Computed values

[PBEsol] Mn₄P₃ [C2/m, monoclinic]: net spin moment = 0.8 μ_B/atom
[HSE06+D3] SnPt₂S₃Se₃ [P3m1, trigonal]: computed smallest direct gap = 1.634 eV, hole conductivity effective mass (directional harmonic mean) = 1.142 m_e
[HSE06] LiAgWO4 [I-4]: computed smallest direct gap = 4.843 eV
[PBEsol] Al₄GaNP₄ [Imm2, orthorhombic], +2% strain along [001], no Poisson relaxation: hole conductivity effective mass (directional harmonic mean) = 0.428 m_e, total energy per atom referenced to zero strain = 2.850 meV atom⁻¹, σ (uniaxial, tension positive) = 2.620 GPa